Calculated properties

| Crystal | Case | Functional | Remark | Result |
|---|---|---|---|---|
| a-InGaO (In:Ga = 2:1) | In atom (bonded to 5 O; 2.90 Å from the defect) at interstitial H (charge +1; as a hydroxyl; nearest metals In at 2.5 Å, In at 2.7 Å, Ga at 2.7 Å, In at 2.7 Å and In at 2.9 Å) | HSE06 on r2SCAN geometries | such values missed their lab check, which had only other elements; a learned potential made the glass | quadrupole coupling C_Q of ¹¹⁵In -287 MHz |
| a-InGaO (In:Ga = 3:1) | In atom (bonded to 6 O; 3.69 Å from the defect) at interstitial H (charge +1; as a hydroxyl; nearest metals Ga at 2.5 Å, In at 2.5 Å, In at 2.6 Å, In at 2.6 Å and In at 3.1 Å) | r2SCAN meta-GGA | such values missed their lab check, which had only other elements; a learned potential made the glass | quadrupole coupling C_Q of ¹¹⁵In 112 MHz; field-gradient asymmetry η 0.81 |
| amorphous multicomponent oxide with In, Ga and Zn cations in a mole ratio of 4:1:1 | In atom (bonded to 5 O; to 6 O without the defect; 2.59 Å from the defect) at an O vacancy (charge 0; the missing O was bonded to 2 In, 1 Ga and 1 Zn; nearest metals Zn at 1.7 Å, Ga at 2.0 Å, In at 2.4 Å, In at 2.6 Å and Ga at 3.2 Å) | HSE06 on r2SCAN geometries | such values missed their lab check, which had only other elements; a learned potential made the glass; the sign means little, as η is near 1 | quadrupole coupling C_Q of ¹¹⁵In 261 MHz |
| amorphous In2O3 | In atom (bonded to 5 O; 3.91 Å from the defect) at interstitial H (charge -1; as H on metal; nearest metals In at 1.9 Å, In at 2.7 Å, In at 2.9 Å, In at 3.1 Å and In at 3.2 Å) | HSE06 on r2SCAN geometries | such values missed their lab check, which had only other elements; a learned potential made the glass; usually not the lowest form at this charge | quadrupole coupling C_Q of ¹¹⁵In 279 MHz |
| amorphous multicomponent oxide with In, Ga and Zn cations in a mole ratio of 2:1:3 | In atom (bonded to 5 O; 2.97 Å from the defect) at interstitial H (charge +1; as a hydroxyl; nearest metals Ga at 2.2 Å, Zn at 2.4 Å, Zn at 2.6 Å, Ga at 2.9 Å and In at 2.9 Å) | HSE06 on r2SCAN geometries | such values missed their lab check, which had only other elements; a learned potential made the glass | quadrupole coupling C_Q of ¹¹⁵In 179 MHz |
| a-InGaO (In:Ga = 1:1) | In atom (bonded to 5 O; 2.44 Å from the defect) at an O vacancy with one H 3.7 Å away (charge -1; as H on metal; the missing O was bonded to 1 In and 2 Ga; the metals nearest to the vacant site are In at 1.5 Å, In at 2.0 Å, In at 2.4 Å, In at 3.3 Å and Ga at 3.3 Å) | r2SCAN meta-GGA | such values missed their lab check, which had only other elements; a learned potential made the glass; it may ionize in a larger cell; metals trap two of the electrons, and in HSE06 such forms are almost never as stable as charge +1 | quadrupole coupling C_Q of ¹¹⁵In 368 MHz; field-gradient asymmetry η 0.58 |
| a-InZnO (In:Zn = 5:1) | In atom (bonded to 6 O; 3.02 Å from the defect) at an O vacancy holding two H (charge 0; as two H on metals; the missing O was bonded to 3 In; nearest metals In at 1.8 Å, In at 2.2 Å, In at 2.3 Å, In at 3.1 Å and In at 3.3 Å) | r2SCAN meta-GGA | such values missed their lab check, which had only other elements; a learned potential made the glass; includes a lasting rearrangement of the glass | quadrupole coupling C_Q of ¹¹⁵In -224 MHz; field-gradient asymmetry η 0.73 |
| a-InGaO (In:Ga = 1:2) | In atom (neighbours O at 2.07, 2.08, 2.11, 2.12 and 2.26 Å; nearest metal Ga at 3.02 Å; 2.19 Å from the defect) at an O vacancy (charge +2; the missing O was bonded to 2 In and 1 Ga; nearest metals Ga at 2.1 Å, In at 2.2 Å, In at 2.4 Å, Ga at 2.9 Å and Ga at 3.4 Å) | r2SCAN meta-GGA | such values missed their lab check, which had only other elements; a learned potential made the glass | quadrupole coupling C_Q of ¹¹⁵In -224 MHz; field-gradient asymmetry η 0.47 |
| amorphous multicomponent oxide with In, Ga and Zn cations in a mole ratio of 1:4:1 | In atom (bonded to 5 O; to 4 O without the defect; 3.35 Å from the defect) at an O vacancy with one H 3.1 Å away (charge -1; as H on metal; the missing O was bonded to 3 Ga; the metals nearest to the vacant site are Ga at 1.6 Å, Ga at 2.3 Å, Ga at 2.6 Å, Ga at 3.0 Å and Zn at 3.2 Å) | HSE06 on r2SCAN geometries | such values missed their lab check, which had only other elements; a learned potential made the glass; it may ionize in a larger cell; metals trap two of the electrons, and in HSE06 such forms are almost never as stable as charge +1; includes a lasting rearrangement of the glass | quadrupole coupling C_Q of ¹¹⁵In -142 MHz |
| amorphous multicomponent oxide with In, Ga and Zn cations in a mole ratio of 2:1:1 | In atom (bonded to 5 O; 3.53 Å from the defect) at an O vacancy (charge +2; the missing O was bonded to 3 In and 1 Zn; nearest metals In at 2.2 Å, In at 2.4 Å, In at 2.4 Å, Zn at 2.9 Å and Ga at 3.5 Å) | LAK on r2SCAN geometries | such values missed their lab check, which had only other elements; a learned potential made the glass; includes a lasting rearrangement of the glass | quadrupole coupling C_Q of ¹¹⁵In 160 MHz |
| amorphous InGaZnO4 cooled from the melt at 3 K/ps | In atom (bonded to 5 O; 2.97 Å from the defect) at an O vacancy with one H 3.7 Å away (charge -1; as H on metal; the missing O was bonded to 1 In, 1 Ga and 2 Zn; the metals nearest to the vacant site are Ga at 1.2 Å, Ga at 1.7 Å, Ga at 2.8 Å, Zn at 3.0 Å and In at 3.3 Å) | r2SCAN meta-GGA | such values missed their lab check, which had only other elements; a learned potential made the glass; it may ionize in a larger cell; metals trap two of the electrons, and in HSE06 such forms are almost never as stable as charge +1 | quadrupole coupling C_Q of ¹¹⁵In -132 MHz; field-gradient asymmetry η 0.28 |
| amorphous multicomponent oxide with In, Ga and Zn cations in a mole ratio of 3:2:1 | In atom (bonded to 6 O; 3.67 Å from the defect) at an O vacancy with one H 2.3 Å away (charge -1; as H on metal; the missing O was bonded to 2 In and 2 Ga; the metals nearest to the vacant site are In at 1.8 Å, Ga at 2.2 Å, In at 2.4 Å, Ga at 2.4 Å and In at 2.8 Å) | r2SCAN meta-GGA | such values missed their lab check, which had only other elements; a learned potential made the glass; metals trap two of the electrons, and in HSE06 such forms are almost never as stable as charge +1 | quadrupole coupling C_Q of ¹¹⁵In 120 MHz; field-gradient asymmetry η 0.56 |
| amorphous In-Ga oxide (In:Ga = 1:5) | In atom (with a share of the trapped electrons; neighbours O at 2.14, 2.20 and 2.22 Å; nearest metal Ga at 2.70 Å; 2.21 Å from the defect) at an O vacancy holding one H (charge -1; as H on metal; the missing O was bonded to 1 In and 2 Ga; nearest metals Ga at 1.6 Å, Ga at 2.0 Å, In at 2.2 Å, Ga at 3.3 Å and Ga at 3.3 Å) | r2SCAN meta-GGA | such values missed their lab check, which had only other elements; a learned potential made the glass; metals trap two of the electrons, and in HSE06 such forms are almost never as stable as charge +1 | quadrupole coupling C_Q of ¹¹⁵In -373 MHz; field-gradient asymmetry η 0.35 |
| a-InZnO (In:Zn = 1:2) | In atom (bonded to 6 O; 3.40 Å from the defect) at an O vacancy holding one H (charge -1; as H on metal; the missing O was bonded to 4 Zn; nearest metals Zn at 1.6 Å, Zn at 1.6 Å, Zn at 1.8 Å, Zn at 2.1 Å and Zn at 3.3 Å) | LAK on r2SCAN geometries | such values missed their lab check, which had only other elements; a learned potential made the glass; it may ionize in a larger cell; metals trap two of the electrons, and in HSE06 such forms are almost never as stable as charge +1 | quadrupole coupling C_Q of ¹¹⁵In -61 MHz |
| amorphous multicomponent oxide with In, Ga and Zn cations in a mole ratio of 5:1:3 | In atom (bonded to 5 O; 3.80 Å from the defect) at two interstitial H from a split H2 (charge 0; as one H on metal and a hydroxyl; the metals nearest to either H are Zn at 1.7 Å, Zn at 2.0 Å, In at 2.5 Å, In at 2.6 Å and In at 2.6 Å) | r2SCAN meta-GGA | such values missed their lab check, which had only other elements; a learned potential made the glass; the sign means little, as η is near 1 | quadrupole coupling C_Q of ¹¹⁵In -158 MHz; field-gradient asymmetry η 0.97 |
| amorphous In-Ga-Zn oxide (In:Ga:Zn = 3:1:1) | In atom (bonded to 6 O at 2.13 to 2.27 Å), defect-free, quenched sample 5 | r2SCAN meta-GGA | such values missed their lab check, which had only other elements; a learned potential made the glass | quadrupole coupling C_Q of ¹¹⁵In -121 MHz; field-gradient asymmetry η 0.69 |
| a-InZnO (In:Zn = 2:1) | In atom (bonded to 6 O; 3.60 Å from the defect) at interstitial H (charge -1; as H on metal; nearest metals In at 1.8 Å, In at 1.9 Å, Zn at 2.9 Å, In at 3.0 Å and In at 3.2 Å) | HSE06 on r2SCAN geometries | such values missed their lab check, which had only other elements; a learned potential made the glass; usually not the lowest form at this charge | quadrupole coupling C_Q of ¹¹⁵In 115 MHz |
| a-InZnO (In:Zn = 1:1) | In atom (bonded to 5 O and 1 H; to 6 O without the defect; 2.00 Å from the defect) at an O vacancy holding one H (charge +1; as H on metal; the missing O was bonded to 1 In and 3 Zn; nearest metals Zn at 2.0 Å, In at 2.2 Å, Zn at 2.3 Å, In at 3.0 Å and Zn at 3.1 Å) | HSE06 on r2SCAN geometries | such values missed their lab check, which had only other elements; a learned potential made the glass; includes a lasting rearrangement of the glass | quadrupole coupling C_Q of ¹¹⁵In -140 MHz |
| amorphous In-Ga-Zn oxide (In:Ga:Zn = 10:1:1) | In atom (bonded to 6 O; to 5 O without the defect; 2.72 Å from the defect) at interstitial H (charge -1; as a hydroxyl; nearest metals Ga at 2.4 Å, In at 2.6 Å, In at 2.7 Å, In at 2.7 Å and In at 3.2 Å) | LAK on r2SCAN geometries | such values missed their lab check, which had only other elements; a learned potential made the glass; metals trap two of the electrons, and in HSE06 such forms are almost never as stable as charge +1; includes a lasting rearrangement of the glass | quadrupole coupling C_Q of ¹¹⁵In 182 MHz |
| amorphous multicomponent oxide with In, Ga and Zn cations in a mole ratio of 3:1:2 | In atom (with a share of the trapped electrons; neighbours O at 2.14, 2.14, 2.23, 2.56 and 2.62 Å; nearest metal In at 3.05 Å; 1.74 Å from the defect) at an O vacancy with one H 2.0 Å away (charge -1; as H on metal; the missing O was bonded to 3 In; the metals nearest to the vacant site are In at 1.7 Å, In at 1.7 Å, In at 2.2 Å, Ga at 3.6 Å and Ga at 3.6 Å) | r2SCAN meta-GGA | such values missed their lab check, which had only other elements; a learned potential made the glass; metals trap two of the electrons, and in HSE06 such forms are almost never as stable as charge +1; the sign means little, as η is near 1 | quadrupole coupling C_Q of ¹¹⁵In -202 MHz; field-gradient asymmetry η 0.97 |